Computed values

compound & symmetry & theory & modulus of rigidity (G) [GPa] & elastic modulus (E) [GPa] & Poisson's coefficient ν & theoretical density [g/cc] & modulus of hydrostatic compression [GPa] & universal elastic anisotropy index \\
\hline
monoclinic C$_3$H$_6$AuIN$_2$S & P2$_1$/c & r2SCAN+rVV10 & 6.6 & 17.2 & 0.30 & 3.94 & 14.4 & 2.1 \\
M-type ytterbium orthotantalate & - & r²SCAN & 78.7 & 204 & 0.30 & 9.74 & 166 & 0.38 \\